First-principles data

* strontium orthostannate (space group P4$_2$/ncm, tetragonal), Rh substitutional on Sr (Rh$_\text{Sr}$), 1/8 substitution: MGGAC M$_{tot}$ per cell 1 μB, maximum local spin moment 0.836 μB
* As$_2$Cs$_2$Li$_3$Na (space group Pm, monoclinic), neutral Na-on-As antisite (Na$_\text{As}$) (next to 4 Li and 2 Na), supercell size: 32 atoms: r2SCAN meta-GGA M$_{tot}$ per cell 2 μB, maximum local spin moment 0.105 μB